DFT results

Co3Si2 [R-3m]
functional: DFT (PBEsol)
atomic volume: 11.5 Å³/atom